Simulation summary

compound & space group & functional & result \\
\hline
rhombohedral InKTe2 & R-3m & HSE06 & calculated smallest direct band-gap energy Eg,dir 1.32 eV; calculated E_gap with SO coupling 0.79 eV \\
orthorhombic Zr3Sr5F22 & P21212 & HSE06 & calculated smallest direct band-gap energy Eg,dir 7.83 eV \\